Calculated properties

Crystal & Case & Theory & Remark & Result \\
\hline
α-cristobalite SiO2(101) with 4.9 single silanols per nm² & reaction O-[C3H9Si]* + MoCl5 → O-MoCl4* + [C3H9Si]Cl at a full inhibitor layer of (dimethylamino)trimethylsilane (bound by SiMe3(NMe2) + H* → SiC3H9* + C2H7N; 2.5 per nm²), less one molecule per cell,, 1.63 nm² cell, gas at 10 Pa & transition-state theory on r2SCAN+rVV10 & not checked against measurements; an unconfirmed saddle; with estimated vibrations & log10 of the forward prefactor in s⁻¹ at 400 °C, with the adsorbed state as the initial state 10.7; log10(k/s⁻¹) from the adsorbed state at 400 °C -8.5 \\
a-HfO2 slab with 6.7 surface OH per nm² & reaction C4H11O3Si* + H2O → Si(nBu)(OH)3 + OH* at a full inhibitor layer of butyltrihydroxysilane (bound by Si(nBu)(OH)3 + OH* → SiC4H11O3* + H2O; 4.2 per nm²), 1.19 nm² periodic slab, gas held at 10 Pa & transition-state theory on HSE06-D3(BJ)//r2SCAN+rVV10 & r2SCAN+rVV10 missed its lab check on layers' densities and losses; a higher saddle may lie on the way; a lower path may exist; one patch of a glass that a learned potential made; the reference surface relaxed to a lower form & Arrhenius Ea of the reaction from the adsorbed state at 250 °C 1.03 eV; log10(k/s⁻¹) from the adsorbed state at 250 °C 2.4; log10 of the rate constant of the reverse reaction in s⁻¹ at 250 °C 8.9; log10 of the fraction of impinging molecules that react at 250 °C -7.8 \\
bare TiN(100) & reaction LaCp3 → C15H14La* + H* (by C-H scission, on the surface's metal atoms; LaCp3 = tris(cyclopentadienyl)lanthanum) at a full inhibitor layer of aniline (bound by aniline → C6H6N* + ½ H2; 4.5 per nm²), less one molecule per cell,, 1.78 nm² cell, gas at 10 Pa & transition-state theory on rev-vdW-DF2//r2SCAN+rVV10 & not checked against measurements; assumes that the H is carried off; other bonds change too; with estimated vibrations & log₁₀ of the net reaction rate per surface site (s⁻¹) at 150 °C, side reactions ignored -3.2; log₁₀ of the net reaction rate per surface site (s⁻¹) at 250 °C, side reactions ignored -2.8; log₁₀ of the net reaction rate per surface site (s⁻¹) at 350 °C, side reactions ignored -2.5 \\
clean (110) surface of tungsten & dichlorobis(cyclopentadienyl)hafnium adsorbed on a full inhibitor layer of butanethiol (bound by BuSH → C4H9S* + ½ H2; 6.1 per nm²), 1.48 nm² surface unit cell & transition-state theory on optB88-vdW//r2SCAN+rVV10 & not checked against measurements; with estimated vibrations & log10(k_des/s⁻¹) for molecular desorption at 150 °C 12.8 \\
clean (0001) surface of ruthenium & reaction Ru(EtCp)2 → C14H17Ru* + H* (by C-H scission; Ru(EtCp)2 = bis(ethylcyclopentadienyl)ruthenium) at a full inhibitor layer of pinacolborane (bound by HBpin → BC6H12O2* + ½ H2; 2.5 per nm²), less one molecule per cell,, 1.57 nm² surface unit cell & r2SCAN+rVV10 & an unconfirmed saddle & reacting C–H bond distance at the saddle point 1.42 Å; reacting H–Ru bond distance at the saddle point 1.67 Å; reacting C–Ru bond distance at the saddle point 2.09 Å \\
clean (111) surface of copper & reaction HfCp(NMe2)3 → C11H22HfN3* + H* (by C-H scission; HfCp(NMe2)3 = (cyclopentadienyl)tris(dimethylamido)hafnium) at a full inhibitor layer of butyltrihydroxysilane (bound by Si(nBu)(OH)3 → SiC4H11O3* + ½ H2; 5.4 per nm²), less one molecule per cell,, 1.48 nm² surface unit cell & optB88-vdW//r2SCAN+rVV10 & not checked against measurements; a surface atom is drawn up, over an unknown barrier; from a constrained structure, not a true saddle; the inhibitors move aside, over an unknown barrier; the reference layer relaxed to a lower form & ΔETS (vs. separated reactants) 2.62 eV; ETS − EIS, with the adsorbed state as initial state (IS) 3.40 eV; shift of the transition-state energy by the inhibitor, inhibited less uninhibited surface, each at its best site 3.15 eV \\